Simulation summary

Compound	Symmetry	System	Theory	Remark	Result
Heusler TiFe2Sn	-	+3.6% shear deformation between [001] and [110]	MACE-MPA-0 (machine-learned potential)	-	lowest optical-branch frequency at the BZ center (negative for an imaginary mode) 219.7 cm⁻¹
hexagonal LiAuGe2	P-6m2	-	DFT-LDA	-	lowest optical-branch frequency at the BZ center (negative for an imaginary mode) -60.85 cm⁻¹
half-Heusler TiPtGe	F-43m	+2% strain applied along the [001] axis	SOGGA11	-	energy difference ΔE with respect to the unstrained lattice 2.948 meV atom⁻¹; applied uniaxial stress (σ > 0 for tension) 2.720 GPa
downeyite (selenium dioxide)	-	-	r²SCAN+D3(BJ)	without LO-TO splitting	highest optical phonon frequency at Γ 943 cm⁻¹
rhombohedral Cs3PS3	R3m	-	DFT (r2SCAN)	-	average volume per atom 34 Å^3/atom
RhPdAs	P4/nmm	-	DFT-LDA	-	formation energy -0.4 eV per atom
monoclinic AgP3O6	P2/m	-	DFT (r2SCAN)	-	directionally averaged hole effective mass (harmonic mean) 1.089 m_0
orthorhombic AgNCO	Cmcm	+2% biaxial strain parallel to (100), zero out-of-plane strain	r²SCAN+D3(BJ)	-	lowest optical-branch frequency at the BZ center (negative for an imaginary mode) 27.37 cm⁻¹